Computed values

amorphous Al2O3 bearing 7.2 OH groups per square nanometer, surface O atom (bonded to H and 2 Al; donating an H bond to O; 2.5 Å below the adsorbate-free surface's top heavy atom) beside the adsorbed product of the step O-H* + Si2Cl6 → O-Si(SiCl3)Cl2* + HCl (SiCl3 = trichlorosilyl), adsorbed at an areal density of 0.90/nm² by r2SCAN on r2SCAN+rVV10 geometries (remark: one small patch, and a learned potential made the glass; the surface is metastable, as it has a lower form; the product may have lower forms) => Bader charge of O (ground state) -1.57 e, Bader charge of O (with the core hole, counting its charge) -0.91 e
In2O3 (amorphous), O atom (bonded to 3 In; to 4 In without the defect; 3.37 Å from the defect) at an O vacancy (charge +2; the missing O was bonded to 4 In; nearest metals In at 2.5 Å, In at 2.5 Å, In at 2.5 Å, In at 2.7 Å and In at 3.5 Å) by r²SCAN (remark: such values missed their lab check; a learned potential made the glass) => quadrupole coupling C_Q of ¹⁷O 5.17 MHz, field-gradient asymmetry η 0.31
clean InAs(111)B-2×2, reaction Zn(C2H5)2(g) → ZnC2H5* + C2H5* (dissociative adsorption) at two atoms of one trimer (bare As and bare As), 1.92 nm² cell by HSE06-D3(BJ)//r2SCAN+rVV10 (remark: not checked against measurements) => adsorption energy before reaction (negative if bound) -0.83 eV, reaction energy (from the separated reactants to the product) -1.56 eV
Si2CN4 (space group #41), copper-for-carbon substitution by DD-RSH-CAM => distance from the Cu atom to its nearest neighbour, N (charge +1) 1.83 Å, displacement of the Cu atom from the lattice site (charge +1) 1.44 Å, distance from the Cu atom to its nearest neighbour, N (charge -1) 1.74 Å, displacement of the Cu atom from the lattice site (charge -1) 0.69 Å, distance from the Cu atom to its nearest neighbour, N (charge -2) 1.71 Å, displacement of the Cu atom from the lattice site (charge -2) 0.66 Å
4H-SiC (space group P63mc), Cl on C's site next to vanadium (V, which isn't a vacancy) on Si's site, on the hexagonal site of C and the hexagonal site of Si, net spin 2 μB at charge 0 and 3 μB at charge -1, in a metastable form at charge 0 by r²SCAN (remark: the spin is unsure; depends on the cell's size; such barriers missed their lab check, and real ones can be far lower) => classical capture barrier from the configuration-coordinate curves (electron capture at charge 0) 0.01 eV, Marcus capture barrier (electron capture at charge 0) 0.01 eV
wurtzite ZnO, phosphorus-for-oxygen substitution, spin magnetic moments of 0 and 1 μB in charge states +1 and 0, respectively by r²SCAN (remark: one charge is never the lowest (negative U); the spin is unsure; a lower electronic state was found; one vibration describes it poorly; from an extrapolated curve; such values missed their lab check) => Huang Rhys factor (charge 0, from the geometry of charge +1) 79
antipolar Pbca-Hf0.5Zr0.5O2 with 6.25% of the host cations replaced by lanthanum and 6.25% by phosphorus, cell and ions relaxed to zero stress, single Hf14Zr14La2P2O64 SQS cell by r2SCAN+rVV10 => effective coordination number of P 4.0, mean bond length of P 1.555 Å, effective coordination number of O 3.0, mean bond length of O 2.064 Å
zinc-blende ZnS (space group F-43m), Cl migration by the interstitial mechanism, path: the lowest for long-range travel, charge +1 by GGA-PBEsol (remark: a rival form or path lies close; not checked against measurements) => migration volume (positive if pressure raises the barrier) -0.5 Å³, slope of the migration barrier with tensile biaxial strain in the (001) plane (minimum over orientations) -27 meV/%, slope of the migration barrier with tensile biaxial strain in the (001) plane (maximum over orientations) 61 meV/%, slope of the migration barrier with tensile strain under uniaxial stress along [110] (minimum over orientations) -14 meV/%, slope of the migration barrier with tensile strain under uniaxial stress along [110] (maximum over orientations) 33 meV/%
Zr adatom on Pd(100) by GGA-PBEsol (remark: the same calculation in r2SCAN+rVV10 missed its lab check on metal adatoms) => adsorption energy from the free atom (negative if bound) -8.865 eV
amorphous oxide with a metal composition of In:Ga:Zn = 2:1:3, Zn atom (bonded to 5 O; 2.98 Å from the defect) at interstitial H (charge -1; as H on metal; nearest metals Zn at 1.7 Å, Ga at 1.8 Å, In at 2.6 Å, Ga at 3.0 Å and Zn at 3.0 Å) by LAK on r2SCAN geometries (remark: such values missed their lab check; a learned potential made the glass; usually not the lowest form at this charge) => quadrupole coupling C_Q of ⁶⁷Zn 12.0 MHz
H adsorbed as a single atom on CoSi(100) with Co/Si termination and 4.3 PF3 units per nm² preadsorbed, in-plane cell area 1.17 nm² by RPBE//rev-vdW-DF2 (remark: the same calculation in rev-vdW-DF2 missed its lab check on clean surfaces) => formation energy (against H2(g)) -0.06 eV, change in adsorption energy from the clean surface (positive if weaker) 0.05 eV
Ge monovacancy near the interface between HfO2 and Ge(001), HfO2/Ge(001) interface 1 at the upper face of the Ge, 4.7 Å deep in Ge, site with Ge coordination number 4 by HSE (remark: one site in one model; this method missed its lab check) => isotropic Ge-73 hyperfine coupling of the atom with the most spin (charge state +1) -155.7 MHz